an O vacancy with added F near the interface of orthorhombic Hf0.5Zr0.5O2(100) on amorphous SiO2 (0.3 Å into the orthorhombic Hf0.5Zr0.5O2 from interface 2) was studied in r2SCAN meta-GGA (remark: one site in one model; the defect moves or rebonds away from this site; includes a wider rearrangement of the stack; not checked against measurements), where its binding energy (positive if bound) relative to interstitial F 5.9 Å into the amorphous SiO2 (Fermi level at the VBM of orthorhombic Hf0.5Zr0.5O2) equals 2.25 eV, its binding energy (positive if bound) relative to interstitial F 5.9 Å into the amorphous SiO2 (Fermi level at mid-gap of orthorhombic Hf0.5Zr0.5O2) equals 2.25 eV and its binding energy (positive if bound) relative to interstitial F 5.9 Å into the amorphous SiO2 (Fermi level at the CBM of orthorhombic Hf0.5Zr0.5O2) equals -0.57 eV.